| compound | system | functional | remark | initial-state Bader charge of O (no core hole) [e] | O Bader charge (core-hole state, incl. hole charge) [e] | gain in QTAIM electron population of the adsorbate due to the core hole (exaggerates the charge transfer) |
|---|---|---|---|---|---|---|
| SiO2(101) (α-cristobalite, single SiOH: 4.9 nm⁻²) | O atom (in C6H20HfN3O3Zr; bonded to Zr and Hf) of the adsorbed product of the step Zr-O-H* + Hf(NMe2)4 → Zr-O-Hf(NMe2)3* + HNMe2 (earlier: ZrCl4 binds at O-H and loses Cl as HCl, then H2O replaces the grafted group's Cl with OH, releasing HCl (three times)), coverage 0.61 per nm² | r²SCAN on r²SCAN+rVV10 geometries | the product may have lower forms | -1.23 | -0.74 | 0.16 |